Computed values

At the r²SCAN level, AgInHfS4 [Imma] shows an electron mass parallel to the b-axis of 0.34 m_0, an electron effective mass along [001] of 0.42 m_0 and an effective electron mass in the a direction of 0.50 m_0.